DFT results

crystal & symmetry & system & functional & strain perpendicular to the (0001) plane [%] \\
\hline
GeSi12C & R3m & +1% biaxial strain in the (0001) plane & r²SCAN & -0.391 \\
Fe2MgO9Sr3 & P-3m1, No. 164 & under biaxial strain of -1.5% in the (0001) plane & r²SCAN & 0.926 \\
NbS4Se4W3 & P-6m2, No. 187 & under biaxial strain of -2% in the (0001) plane & r2SCAN+D3(BJ) & 0.821 \\
CoNb2 & P-3m1, No. 164 & under biaxial strain of -1% in the (0001) plane & GGA-PBEsol & 1.080 \\
MgCd3SSe3 & P3m1 & -4.5% biaxial strain in the (0001) plane & HSE & 3.906 \\
Au2Ba3P4Zn2 & P-3m1, No. 164 & under biaxial strain of -1% in the (0001) plane & r²SCAN & 0.796 \\
Sb4Te3 & R-3m, No. 166 & under biaxial strain of -0.75% in the (0001) plane & r2SCAN+D3(BJ) & 0.977 \\
Ta2GaC MAX phase & P63/mmc & +2% biaxial strain in the (0001) plane & r²SCAN & -2.138 \\
C2SeSnZr4 & P-6m2, No. 187 & under biaxial strain of -1.5% in the (0001) plane & r²SCAN & 1.036 \\
lithium niobate-type magnesium titanate & - & under biaxial strain of -1% in the (0001) plane & HSE & 0.691 \\
Al4AsGa2P5 & P3m1, No. 156 & under biaxial strain of -1.5% in the (0001) plane & HSE & 0.746 \\
Hf4N3 & R-3m & +1.5% biaxial strain in the (0001) plane & r²SCAN & -0.894 \\
GeIn4STe6 & P-3m1 & -2% biaxial strain in the (0001) plane & r2SCAN+rVV10 & 1.930 \\
HfSe6TiZr & P312, No. 149 & under biaxial strain of +0.5% in the (0001) plane & HSE06+D3 & -0.230 \\
Ag2CuIn2Ni & P3m1, No. 156 & under biaxial strain of -3% in the (0001) plane & r²SCAN & 3.261 \\
Hg3Mg5S7Se & P3m1, No. 156 & under biaxial strain of -2% in the (0001) plane & r²SCAN & 1.848 \\
Ge7Si4C3 & R3m & +2.4% biaxial strain in the (0001) plane & r²SCAN & -0.781 \\
Fe4Ga2Ni & R-3m, No. 166 & under biaxial strain of -0.75% in the (0001) plane & GGA-PBEsol & 0.457 \\
InPt2 & P63/mmc, No. 194 & under biaxial strain of +1% in the (0001) plane & r²SCAN & -0.647 \\
Sn4Si3Ge & P3m1 & +1.5% biaxial strain in the (0001) plane & HSE & -0.466 \\
CuNi2Sc3 & P-3m1, No. 164 & under biaxial strain of -1.6% in the (0001) plane & r²SCAN & 1.498 \\
N4Sc2Ti3 & P-3m1, No. 164 & under biaxial strain of -1% in the (0001) plane & r²SCAN & 0.473 \\
cesium cobalt trichloride (CsCoCl3) & P63/mmc, No. 194 & under biaxial strain of +1.5% in the (0001) plane & r²SCAN & -0.359 \\
Al5GaInP7 & R3m, No. 160 & under biaxial strain of +1% in the (0001) plane & HSE & -0.507 \\